| formula | space group | system | functional | remark | result | experimental value |
|---|---|---|---|---|---|---|
| Ge1 Mg2 O4 | I4̄2d, tetragonal | - | r²SCAN | - | single-crystal elastic constant C33 150.0 GPa; single-crystal elastic constant C44 66.38 GPa; Poisson's ratio νH in the Hill approximation 0.326 | - |
| Fe1 Ge2 Mn1 Zr1 | I4̄m2, tetragonal | +3% biaxial strain in the (110) plane, other dimensions held | r²SCAN | - | DOS near EF (about ±0.2 eV) 0.453 states/eV per atom; spin polarization P close to the Fermi level 0.47 %; maximum spin magnetic moment on a single atom 3.214 Bohr magnetons | - |
| Cr1 Se4 Zr1 | P2/m, monoclinic | - | HSE06 | - | net magnetization 0.4 μB per atom | - |
| Al1 In5 P3 Sb3 | P3m1, trigonal | - | MACE-MPA-0 (machine-learned potential) | - | single-crystal elastic constant C44 15.50 GPa; Poisson's ratio νH in the Hill approximation 0.336; estimated Vickers hardness (empirical correlation) 2.840 GPa; longitudinal acoustic velocity (polycrystalline average) 3.931 km/s; isotropic aggregate VS 1.956 km/s; elastic-constant Debye temperature TD 210.7 K | - |
| Mo1 Nb2 Te6 | C2/m, monoclinic | +1% biaxial strain in the (100) plane, other dimensions held | rev-vdW-DF2 | - | total energy per atom referenced to zero strain 1.300 meV/atom; mean in-plane normal stress in the tension-positive convention 0.947 GPa | - |
| Cu1 O3 Y1 | R3̄c, rhombohedral | +1.6% biaxial strain in the (0001) plane | r²SCAN | - | a-axis length 5.503 Å; lattice constant c 12.34 Å; ρ 6.168 g/cm3; mean nearest-neighbour (NN) spacing 2.016 Å; minimum distance from O to its nearest neighbors 1.955 Å; distance from O to its farthest first-shell neighbor 1.955 Å | - |
| La5 Zn3 | P6₃/mcm, hexagonal | - | r²SCAN | - | DOS near EF (about ±0.4 eV) 1.214 states/eV per atom | - |
| V2CrMn | P4/mmm | - | rSCAN | - | DOS near EF (about ±0.2 eV) 0.579 states/eV per atom; mean Fermi velocity ⟨vF⟩ 4.504 10⁵ m/s | - |
| Al12 Nb2 W1 | Cm, monoclinic | - | PET-OMat-S (machine-learned potential) | - | average volume per atom 17 A^3/atom | - |
| Ga1 Hg2 Li1 Se4 | I4̄, tetragonal | - | vdW-DF3-opt2 | - | calculated direct band gap 0.507 eV | - |
| Al1 Bi1 O3 | C2/m, monoclinic | +2% biaxial strain in the (001) plane, other dimensions held | PBEsol | - | calculated direct band gap 2.911 eV | - |
| O2 Si1 | P1, triclinic | +2% uniaxial strain along [100] | GLLB-SC | - | calculated VBM–CBM gap 10.4 eV | unstrained O2 Si1 (amorphous, fused silica): band gap = 9.0 eV (298 K) |
| Ag1 Nb2 Pd3 | P4mm, tetragonal | on the lattice of Hf2Pd3Ag | SevenNet-0 (machine-learned potential) | - | single-crystal elastic constant C11 123.6 GPa; single-crystal elastic constant C12 137.1 GPa; single-crystal elastic constant C13 96.53 GPa; single-crystal elastic constant C33 131.3 GPa; single-crystal elastic constant C44 33.43 GPa | - |
| Sr2RuCuZn6 | C2/m | +2% biaxial strain in the (001) plane | PBEsol | - | average volume per atom 20 A^3/atom | - |
| Zr6AuSn | Pm-3 | - | HSE06 | doubtful: it includes the strain energy of another functional's geometry | ΔHf -0.4 eV per atom | - |
| Cu3AgCd2Si2O4Te4 | C2 | - | PBEsol | - | calculated VBM–CBM gap 0.5 eV | - |